Simulation summary

monoclinic ZrTaPtGe2 (Cm) by r2SCAN meta-GGA -> average nearest-neighbor distance around Zr (CN = 8) 2.871 Å, average nearest-neighbor distance around Ta (CN = 8) 2.872 Å
ZrTa3Pt2Ge4 (Cm) by r2SCAN meta-GGA -> average nearest-neighbor distance around Zr (CN = 8) 2.888 Å, average nearest-neighbor distance around Ta (CN = 8) 2.829 Å
triclinic HfZrSe6 (P-1) by HSE06+D3 -> average nearest-neighbor distance around Zr (CN = 8) 2.766 Å